Computed values

[r²SCAN+D3(BJ)] KLi2F3 in I4/mmm: static permittivity = 7